| Formula | Space group | Case | Method | Result |
|---|---|---|---|---|
| GeSb2Te4 | - | 2D sheet, in-plane εxx = εyy = -0.75% | PBEsol | mean distance to the nearest neighbour 2.943 Å; height between the outermost atoms 11.01 Å; shortest distance from Ge to its first shell of neighbours 2.788 Å; longest distance from Ge to its first shell of neighbours 2.788 Å |
| TiTaC2 | Pmmn | +4.5% shear strain between [001] and [100] | r2SCAN | mean distance to the nearest neighbour 2.130 Å; shortest distance from Ta to its first shell of neighbours 2.148 Å; longest distance from Ta to its first shell of neighbours 2.266 Å |
| monoclinic LuVO4 | P21 | lattice parameters set to LuNbO4 values | PBE | mean distance to the nearest neighbour 1.890 Å; mean distance from the V site to its 7 nearest neighbours 2.091 Å |
| trigonal K2W3O9 | P-3m1 | -1.5% strain along the [11-20] axis, no transverse cell relaxation | PBEsol | mean distance to the nearest neighbour 2.038 Å; shortest distance from O to its first shell of neighbours 1.916 Å; longest distance from O to its first shell of neighbours 1.957 Å |